DFT results

compound	symmetry	method	electron effective mass m* [m0]
BaCsCO3F	P-6m2	vdW-DF2	0.54